Q: What does r2SCAN+rVV10//rev-vdW-DF2 give for the step CH3CH2I* → CH2CH2I* + H* on COD-precovered Ru(0001) (1.3 COD/nm²) (1.59 nm² cell, cod: 1,5-cyclooctadiene) (remark: the same calculation in rev-vdW-DF2 missed its lab check on clean surfaces' barriers; the saddle is mainly another motion than the bond's breaking; a reactant or product has no intact minimum; further bonds break past the saddle)?
A: The activation barrier from the adsorbed reactant is 0.12 eV.

Task: estimate the r2SCAN+rVV10//rev-vdW-DF2 result for the reaction Ru(acac)2(CO)2* → Ru(acac)2(CO)* + CO* on Al-terminated RuAl(100) precovered with 11.2 H per nm² (1.61 nm² cell, acac: acetylacetonate) (remark: the same calculation in rev-vdW-DF2 missed its lab check on clean surfaces' barriers).
Answer: activation barrier from the adsorbed reactant 1.19 eV

Q: What does r2SCAN+rVV10//rev-vdW-DF2 give for the surface reaction Ni(CH3NC(CH3)NCH2)(ads) → Ni(ads) + CH3NC(CH3)NCH2(ads) on Ni2Al3(10-11) (Al termination) (remark: the same calculation in rev-vdW-DF2 missed its lab check; the saddle has no imaginary mode on a rigid slab)?
A: The activation barrier from the adsorbed reactant is 0.78 eV.

Q: What does optB88-vdW//rev-vdW-DF2 give for CHCHCHCHC* → CCHCHCHC* + H*, Al/Cu-terminated θ-CuAl2(101) (remark: the same calculation in rev-vdW-DF2 missed its lab check; the surface itself rearranges)?
A: The activation barrier from the adsorbed reactant is 1.31 eV.

Task: estimate the optB88-vdW//rev-vdW-DF2 result for the reaction TaHCp2(NH)* → TaCp2(NH)* + H* on N-terminated ε-TaN(10-11) (remark: the same calculation in rev-vdW-DF2 missed its lab check).
Answer: activation barrier from the adsorbed reactant 0.14 eV

Q: What does r2SCAN+rVV10//rev-vdW-DF2 give for the dissociation of adsorbed Si3H8 into adsorbed SiH3SiH2 and SiH3 on Si-terminated NbSi2(10-12) with 6.5 preadsorbed Br atoms per nm² (surface cell area 1.53 nm²) (remark: the same calculation in rev-vdW-DF2 missed its lab check on clean surfaces' barriers; the surface itself rearranges; an adsorbed state may be short-lived; the layer rearranges into a higher form than its reference, and a lower one may exist; only an estimate, as no saddle converged)?
A: The activation barrier from the adsorbed reactant is 2.38 eV.

Task: estimate the r2SCAN+rVV10//rev-vdW-DF2 result for the reaction MoH2(EtCp)2* → MoH2(cyclo[C(CH2CH2)CHCHCHCH])(EtCp)* + H* on Mo(110) precovered with 9.1 CO per nm² (surface cell area 1.75 nm²) (remark: the same calculation in rev-vdW-DF2 missed its lab check on clean surfaces' barriers; an adsorbate's ring lies on the surface, and has nearly left its metal; an adsorbed state may be short-lived; the barrier may be far too high, as the path may not begin at the reactant's lowest pose).
Answer: activation barrier from the adsorbed reactant 2.66 eV

Task: estimate the r2SCAN+rVV10//rev-vdW-DF2 result for the C54-TiSi2(111) surface step SiCl4(a) → SiCl3(a) + Cl(a) (Si-terminated, 8.8 CH3/nm² preadsorbed) (surface cell area 1.36 nm²) (remark: the same calculation in rev-vdW-DF2 missed its lab check on clean surfaces' barriers; the surface itself rearranges; may include a further rebuilding of the surface; the barrier may be too low, as DFT didn't follow the whole path).
Answer: activation barrier from the adsorbed reactant 1.84 eV and energy of the transition state relative to the gas-phase reactant 1.47 eV

Q: What does optB88-vdW//rev-vdW-DF2 give for SiFN(CH3)2(ads) → N(CH3)2(ads) + SiF(ads) on Mo5Si3(110) with Si termination (remark: the same calculation in rev-vdW-DF2 missed its lab check)?
A: The activation barrier from the adsorbed reactant is 1.03 eV.

Q: What does r2SCAN+rVV10//rev-vdW-DF2 give for the reaction WCl5* → WCl4* + Cl* on Si-terminated tetragonal WSi2(112) precovered with 3.2 N(CH3)2 per nm² (surface cell area 1.24 nm²) (remark: the same calculation in rev-vdW-DF2 missed its lab check on clean surfaces' barriers; only an estimate, as no saddle converged)?
A: The activation barrier from the adsorbed reactant is 0.04 eV, the energy of the transition state relative to the gas-phase reactant is -1.91 eV and the energy of the transition state less that on the clean surface, both relative to the gas is 1.22 eV.

Q: What does optB88-vdW//rev-vdW-DF2 give for CHOH* → COH* + H*, Al/Cu-terminated η2-CuAl(001), axes b < c < a (remark: the same calculation in rev-vdW-DF2 missed its lab check)?
A: The activation barrier from the adsorbed reactant is 1.58 eV.

Q: What does rev-vdW-DF2 give for Ni(iPr-amd)2* → Ni(CH3CH(CH3)NC(CH3)NC(CH3)CH3)(iPr-amd)* + H* on Al/Ni-terminated NiAl(110) precovered with 1.8 CH3CH(CH2)CH3 per 100 Å² (1.64 nm² cell, iPr-amd: N,N'-diisopropylacetamidinate) (remark: this method missed its lab check on clean surfaces' barriers)?
A: The activation barrier from the adsorbed reactant is 1.19 eV.